Simulation summary

formula & space group & case & method & remark & E$_{surf}$ [J/m2] & experiment \\
\hline
RuAs4 & P21/c & (010) surface, 5.1 Å film & PBEsol & doubtful: it includes the strain energy of another functional's geometry & 0.86 & - \\
Cd3 Mg2 Te5 & R3m & (11$\bar{2}$0) surface plane, 6.9 Å film & SevenNet-0 (machine-learned potential) & - & 0.24 & - \\
O4 Ti1 Zr1 & C2/m & (100) surface plane, 15.4 Å film & MACE-MPA-0+D3(BJ) (machine-learned potential) & - & 1.27 & - \\
Bi2O2Se & I4/mmm & (101) surface, 11.1 Å film & SevenNet-l3i5 (machine-learned potential) & - & 0.39 & - \\
Mg2 S1 Te2 Zn1 & P3m1 & (11$\bar{2}$0) surface plane, 4.3 Å film & PBE+D3(BJ) & doubtful: it includes the strain energy of another functional's geometry & 0.36 & - \\
Ni1 Sn2 Zn1 & P$\bar{3}$m1 & (10$\bar{1}$0) surface plane, 11.0 Å film & PBE & - & 0.74 & - \\
Al4 Cu1 Pt1 & R$\bar{3}$m & (11$\bar{2}$0) surface plane, 6.2 Å film & optB88-vdW & doubtful: it includes the strain energy of another functional's geometry & 1.41 & - \\
pyrite-type ZnSe$_2$ & Pa$\bar{3}$ & (110) surface plane, 9.0 Å film & WC & doubtful: it includes the strain energy of another functional's geometry & 0.54 & - \\
Al4 Ni1 Ru1 & R$\bar{3}$m & (11$\bar{2}$0) surface plane, 6.1 Å film & LDA & doubtful: it includes the strain energy of another functional's geometry & 1.65 & - \\
Co1 Ni1 Pt1 & P4/nmm & (100) surface plane, 3.9 Å film & PBE & doubtful: it includes the strain energy of another functional's geometry & 2.31 & - \\
B4 MgO & - & (11$\bar{2}$0) surface plane, 9.9 Å film & r2SCAN+rVV10 & doubtful: it includes the strain energy of another functional's geometry & 1.70 & MgO (Fm-3m): mean surface energy 1 J/m² (298 K) \\
Al3 As4 B1 & R3m & (11$\bar{2}$0) surface plane, 9.6 Å film & PBE & doubtful: it includes the strain energy of another functional's geometry & 0.56 & - \\
δ-TiN & - & (001) surface plane, 8.5 Å film & PBE & - & 1.30 & - \\
akimotoite (MgSiO3) & R-3 & (0001) surface, 4.6 Å film & TPSS & doubtful: it includes the strain energy of another functional's geometry & 1.07 & - \\
N3 Nb1 Ti2 & I4/mmm & (001) surface plane, 19.2 Å film & PET-OMAD-S (machine-learned potential) & - & 1.32 & - \\
Al2 C2 Ti1 V3 & P3m1 & (11$\bar{2}$0) surface plane, 4.4 Å film & PET-OMat-S (machine-learned potential) & - & 2.57 & - \\
C1 N1 Nb2 & R$\bar{3}$m & (11$\bar{2}$0) surface plane, 6.3 Å film & PET-OMAD-S (machine-learned potential) & - & 2.86 & - \\
N3 V2 Zr1 & P$\bar{3}$m1 & (10$\bar{1}$0) surface plane, 10.5 Å film & PET-MAD-S 1.6 (machine-learned potential) & - & 2.14 & - \\
Ca3 H2 Sn1 & Cmcm & (110) surface plane, 6.9 Å film & PBEsol & - & 0.85 & - \\
hcp La & P6$_3$/mmc & (0001) surface plane, 14.9 Å film & PBEsol & - & 0.87 & - \\
Ge1 N2 Zn1 & R3m & (11$\bar{2}$0) surface plane, 8.1 Å film & r2SCAN & - & 1.35 & - \\
Lu1 Nb1 O4 & P2$_1$ & (001) surface plane, 5.3 Å film & PBEsol & doubtful: it includes the strain energy of another functional's geometry & 1.93 & - \\
C2 Mo1 Si1 & R3m & (11$\bar{2}$0) surface plane, 6.2 Å film & PET-OMat-S (machine-learned potential) & - & 1.88 & - \\
rutile RuO$_2$ & - & (100) surface plane, 8.9 Å film & PBEsol & - & 1.65 & - \\
C2 Si1 Zr1 & P6$_3$mc & (11$\bar{2}$0) surface plane, 6.6 Å film & PET-OMat-S (machine-learned potential) & doubtful: the cells may differ in a second way, such as a distortion that only some of them made, so their differences needn't come from the stated change & 1.00 & - \\
Cu3 Sn1 & P6$_3$/mmc & (0001) surface plane, 8.6 Å film & PBEsol+D3 & doubtful: it includes the strain energy of another functional's geometry & 1.69 & - \\
Cu3 In1 O2 & R$\bar{3}$m & (0001) surface plane, 9.8 Å film & PBEsol & doubtful: it includes the strain energy of another functional's geometry & 0.25 & - \\
Al5InSb6 & P31m & (10-10) surface, 13.1 Å film & r2SCAN & doubtful: it includes the strain energy of another functional's geometry & 0.57 & - \\
InGaAlP3 & P3m1 & (11-20) surface, 7.9 Å film & PBE & doubtful: it includes the strain energy of another functional's geometry & 0.71 & - \\
LiAgH3 & R3c & (11-20) surface, 7.5 Å film & MACE-MPA-0 (machine-learned potential) & - & 0.27 & - \\
Mn1 Pd1 Te2 & P$\bar{3}$m1 & (11$\bar{2}$0) surface plane, 8.3 Å film & PW91 & doubtful: it includes the strain energy of another functional's geometry & 0.43 & - \\
rock-salt ZnO & Fm-3m & (110) surface, 9.0 Å film & PBEsol & - & 1.60 & - \\